Simulation summary

We ran r2SCAN+rVV10 on tetragonal RbInBr2 (P4/mmm) and found that its principal component of the electric field gradient at the rubidium site is -0.015 ×10²¹ V/m², its rubidium electric field gradient (EFG) asymmetry parameter is 0.00, its Rb quadrupolar coupling magnitude is 0.048 MHz, its frequency of the uppermost Rb NQR line is 0.024 MHz, its principal component of the electric field gradient at the indium site is -0.43 ×10²¹ V/m² and its indium electric field gradient (EFG) asymmetry parameter is 0.00.
We ran r2SCAN+rVV10 on Sr5IrSnN2 (P4/mmm) and found that its magnetic moment is 0.00 Bohr magnetons per atom.
When tetragonal ScCu4Zn8 (I4/mmm) is calculated with r²SCAN, the average volume per atom is 13.8 A^3/atom.
We ran r²SCAN on orthorhombic ordered Ba0.125Sr0.625Ca0.25 (Pbam) and found that its occupation n_5p per Ba atom is 6.0 and its occupied Ba 5p band centre relative to EF is -14.61 eV.
When YScGa (P-62m) is calculated with r²SCAN, the Y-4d N(EF) per eV per Y atom is 0.62, the Sc-3d N(EF) per eV per Sc atom is 0.64, the Ga-4s N(EF) per eV per Ga atom is 0.006 and the Ga-4p N(EF) per eV per Ga atom is 0.25.
When orthorhombic Pd3CuAg2 (Cmmm) is calculated with r²SCAN, the formation energy is -0.06 eV atom⁻¹.
When tetragonal Pt5SnSi (P4/mmm) is calculated with r²SCAN, the ρ × λ (worst axis) is 45.5 ×10⁻¹⁶ Ω m².
We ran r2SCAN+rVV10 on Rb3Tl2Br5 (C2/m) and found that its centre of gravity of the occupied Br 4p states with respect to the top of the valence band is -1.35 eV.
We ran r²SCAN on P (Imma) and found that its ħω_p (intraband, unscreened) is 4.18 eV, its smallest eigenvalue of the unscreened plasma frequency tensor is 2.11 eV, its solar absorptance αs (opaque) is 38 %, its fraction of daylight transmitted by a 10-nm-thick film is 14 %, its width of the photon-energy range with hyperbolic dispersion is 0.32 eV and its average imaginary part of the interband relative permittivity (800–2500 nm) is 43.
We ran r²SCAN on orthorhombic CuAu2Zn3 (Cmmm) and found that its density of states at the Fermi energy including spin-orbit interaction is 0.24 per eV per atom.
When tetragonal Sc12TiAl3 (P4/mmm) is calculated with r²SCAN, the d ln M/d ln V is 1.20 and the B is 63.6 GPa.
We ran HSE on cubic K2TlNpO6 (Fm-3m) and found that its computed bandgap energy is 2.62 eV.